Computed values

formula & space group & system & theory & tensile surface stress averaged over directions [N/m] \\
\hline
V$_4$Mg$_2$O$_9$ (110) & C2/c & outermost layer a half-occupied layer of Mg$_2$O$_3$, subsurface V$_2$O$_3$ & r2SCAN meta-GGA & -0.4 \\
ZnHf$_2$ (101) & I4/mmm & outermost layer a half-occupied layer of Zn, subsurface Hf & r2SCAN meta-GGA & 2.3 \\
Au$_2$BaGeS$_4$ (010) & C222$_1$ & outermost layer Ba, subsurface 2 S & r2SCAN meta-GGA & 0.2 \\
Hf2S & P-3m1 & (10-10) surface, ending in half a plane of S over Hf & r2SCAN meta-GGA & 2.5 \\